Computed values

formula; symmetry; case; method; remark; result
RhFe7Mn4Si4; P-43m, cubic; -; LDA; doubtful: it includes the strain energy of another functional's geometry; formation enthalpy -0.4 eV/atom
α-NbO2; I41/a, tetragonal; -; MACE-MPA-0 (machine-learned potential); -; wavenumber of the lowest-lying optical phonon at the Brillouin zone centre (negative if imaginary) 68.05 1/cm
UCs2O2Cl4; C2/m, monoclinic; -; GGA-PBEsol; -; theoretical E_gap 2.4 eV
Sn4CdS2Te3; I4/mmm, tetragonal; cell parameters taken from PbSn4S2Te3; BEEF-vdW; -; D(E) averaged from about 0.2 eV below to about 0.2 eV above EF 0.248 states/eV per atom